formula  symmetry  system  theory  remark  step energy per repeat unit along the edge [meV]  E_step per unit length [meV/Å]
RuAl  Pm-3m  step along [1-11] on the (110) surface, unreconstructed, one layer high, from the vicinal (5 4 -1) surface with terraces 10.9 Å wide  PBEsol  the same calculation in r2SCAN+rVV10 missed its lab check  818  158.6
nickel monoaluminide (NiAl)  Pm-3m  step running along the [1-11] direction on the (110) facet, no reconstruction, monolayer-high, from the (6 5 -1) vicinal surface with 12.9 Å wide terraces  r²SCAN+rVV10 on rescaled PBEsol geometries  this method missed its lab check  745  150.5